According to HSE06, the complex formed by a C-on-Si antisite defect and the C self-interstitial (C$_{\mathrm{Si}}$–C$_{\mathrm{i}}$) in 4H-silicon carbide in P6$_3$mc, hexagonal (ground-state structure at each charge state q) (remark: not checked against measurements) has a transition level ε(+/2+) measured from the VBM of 1.11 eV, a rate of change with pressure of E$_T$ − E$_V$ for the (+2/+1) level of 1 meV/GPa and a pressure dependence of the (+2/+1) level depth below E$_C$, d(E$_C$ − E$_T$)/dP of 1 meV/GPa.

According to r²SCAN, aluminum phosphide in F$\bar{4}$3m, cubic (tensile axis ∥ [110], all other σ$_{ij}$ = 0) has a true stress at 1% elongation of 1.34 GPa, a true stress at 2.5% elongation of 3.27 GPa, a true stress at 5% elongation of 6.21 GPa, a true stress at 7.5% elongation of 8.83 GPa, a true stress at 10% elongation of 11.1 GPa and a true stress at 12.5% elongation of 13.1 GPa.

At the transition-state theory on r2SCAN+rVV10 with PBEsol's prefactor level, one Al adatom on strained Rh(111) (ε$_{xx}$ = ε$_{yy}$ = +3%) (remark: not checked against measurements; the slab's magnetism may be an artefact) shows an adatom hop rate per path along the easy diffusion direction at 25 °C of 2.6e+08 s⁻¹, an adatom hop rate per path along the easy diffusion direction at 100 °C of 1.9e+09 s⁻¹, an adatom hop rate per path along the easy diffusion direction at 250 °C of 1.7e+10 s⁻¹ and an adatom hop rate per path along the easy diffusion direction at 400 °C of 6e+10 s⁻¹.

At the ωB97M-V/SMD//B3LYP-D4 level, the Hf–O scission reaction between HCl and a water-solvated hafnium silicate cluster (HfF$_3$-OSi(OH)$_3$) (with 3 extra waters treated explicitly, 1 mol L⁻¹ preassembled etchant, metal first coordinates the incoming group) (remark: this method missed its lab check; includes the metal's uptake of water; the metal may hold too few waters; forms with a further bridge, which can be much lower, were left out) shows a ΔE$_{el}$(separated reactants → reactant complex) of -145.9 kJ mol⁻¹, an electronic energy of the first transition state (Hf-Cl bond formation) relative to the separated reactants of -113.7 kJ mol⁻¹, an electronic energy of the first intermediate (bond intact, new non-water ligand on the metal) relative to the separated reactants of -141.9 kJ mol⁻¹, a ΔE(TS2, H transfer) relative to separated reactants of -133.0 kJ mol⁻¹, an electronic energy of the second intermediate (bond intact, new non-water ligand on the metal) relative to separated reactants of -137.1 kJ mol⁻¹ and an electronic energy ΔE of the third TS (rupture of the Hf–O bond) measured from the isolated reactants of -121.9 kJ mol⁻¹.

At the r2SCAN+rVV10//rev-vdW-DF2 level, the reaction Zr(cyclo[C(CH3)CHCCHCH])(CH3O)(MeCp)(CH3)* → Zr(CH3O)(MeCp)(CH3)* + cyclo[C(CH3)CHCCHCH]* on Al-terminated D023-ZrAl3(110) (remark: the same calculation in rev-vdW-DF2 missed its lab check) shows a forward activation barrier from the adsorbed reactant of 0.47 eV.

According to r2SCAN+rVV10, perovskite CaTiO3 with 2 Bi for Ca and 2 Sc for Ti in 8 formula units (one quasi-random cell, stress-free, space group P1, pseudocubic axes a ≤ b ≤ c) (remark: not checked against measurements) has a lattice parameter a of 3.872 Å, a unit-cell edge length b of 3.876 Å, a unit-cell dimension c of 3.876 Å and a volume per f.u. of 58.17 Å³.

At the PBEsol on r2SCAN geometries level, interstitial Mn (Mn$_{\mathrm{i}}$) diffusion in ditungsten nitride in I4$_1$/amd, tetragonal shows a magnetic moment of Mn at the transition state of 0 μ_B.

According to HSE06, an O vacancy with 2 N in place of 2 O beside it near the interface of amorphous SiO2 on amorphous InGaZnO4 (0.3 Å into the amorphous SiO2 from interface 1) (remark: one site in one model; a metastable level; involves a charge at which two N have bonded as N2 or its anion; the defect moves or rebonds away from this site; includes a wider rearrangement of the stack; this method missed its lab check) has a Fermi level above the amorphous InGaZnO$_4$ VBM at which charge states +2 and +1 have equal formation energy of 2.18 eV.